InSc3O [Pm-3m, no. 221], neutral O vacancy defect (Vac_O), supercell size: 35 atoms, reference: pure elements by GGA-PBEsol => E_f 6.76 eV
AlZn3ScO6 [R3m, no. 160], neutral O vacancy defect (Vac_O) (site 6 of 6), supercell size: 33 atoms, reference: pure elements by HSE (remark: doubtful: it includes the strain energy of another functional's geometry) => E_f 5.71 eV
Al3TiRh6Ir6 [Fmm2, no. 42] by r²SCAN => volume 13.9 Å³ per atom
WMoCrC3 [P3m1], (11-20) surface, 8.5 Å film by HSE => WF 4.40 eV
Ga3In5Te4Se4 [Pm, no. 6], Br at the Te position (Br_Te) (site 4 of 4), sublattice concentration 1/8 by HSE06+D3(BJ) => computed electronic gap between occupied and empty levels 0.000 eV
HfPdCu [I4mm], (110) surface, 9.5 Å film by HSE => electronic density of states near the Fermi level (within about 0.2 eV) 0.370 states/eV per atom
Hf4IrAs [P4/mcc] by r²SCAN => electronic density of states near the Fermi level (within about 0.4 eV) 0.786 states/eV per atom
Ta7Mo [R-3m], (11-20) surface, 9.2 Å film by r²SCAN => electronic density of states near the Fermi level (within about 0.2 eV) 1.075 states/eV per atom
Al3Ga3In2P8 [Pm, no. 6], neutral Ga-on-In antisite (Ga_In) (site 1 of 2), calculated in a cell of 32 atoms by HSE => computed maximum bandgap in the neighbourhood of the Fermi energy 2.187 eV, computed electronic gap between occupied and empty levels 2.187 eV
RhLaBa2 [P4/nmm, no. 129] by r²SCAN => lattice parameter a 4.164 Å, c lattice constant 20.01 Å
Al3Cr(0001) [P6_3/mmc, no. 194], 4.5 Å slab by HSE => electronic density of states near the Fermi level (within about 0.2 eV) 0.376 states/eV per atom, degree of spin polarisation around E_F -54.25 %, maximum local spin moment 3.718 μB
Mg3S2Se(010) [Immm, no. 71], 5.3 Å slab by r2SCAN+D4 => ionisation energy 5.49 eV
D019 SnFe3 [P6_3/mmc, no. 194], Cr at the Fe position (Cr_Fe), sublattice concentration 1/18 by GGA-PBEsol => energy of substitution 0.48 eV
Sr2SnSb2 [P4/mbm], (100) surface, 8.2 Å film by MS-B86bl (remark: doubtful: it includes the strain energy of another functional's geometry) => surface energy 0.47 J m⁻²
T′-La2CuO4 [I4/mmm], Eu substituting for La, 1 in 10 by HSE => electronic density of states near the Fermi level (within about 0.4 eV) 0.000 states/eV per atom, net spin magnetic moment per cell 3 μB, maximum local spin moment 5.969 μB
WTa2(001) [Cmcm, no. 63], 9.2 Å slab by EAM (force field) => surface energy 2.15 J m⁻²
Ga2PBi [I-42d, no. 122], neutral P vacancy defect (Vac_P), calculated in a cell of 32 atoms by r²SCAN => computed electronic gap between occupied and empty levels 0.000 eV
Ge3Si3N8 [Cc, no. 9], neutral Si vacancy defect (Vac_Si) (site 1 of 3), calculated in a cell of 28 atoms by r²SCAN => computed maximum bandgap in the neighbourhood of the Fermi energy 2.329 eV, computed electronic gap between occupied and empty levels 0.000 eV
Tl4InI5 [Immm], (010) surface, 13.7 Å film by r²SCAN => electron affinity χ 2.66 eV
Zr5Sc4(110) [I4/mmm, no. 139], 13.5 Å slab by PET-MAD-S 1.6 (machine-learned potential) => surface energy 1.13 J m⁻²
Co2ZrY(110) [P4/mmm, no. 123], 4.5 Å slab by GGA-PBEsol => WF 3.34 eV
MnMo5Nb6(001) [Immm, no. 71], 6.7 Å slab by HISS => WF 4.84 eV
ScAsTe, (010) film, about 8 Å thick (on the ordered crystal's own axes) by GGA-PBEsol => computed bandgap energy 0.00 eV
UOSe(100) [P4/nmm, no. 129], 7.6 Å slab by PBEsol+SOC (remark: doubtful) => electronic density of states near the Fermi level (within about 0.2 eV) 1.595 states/eV per atom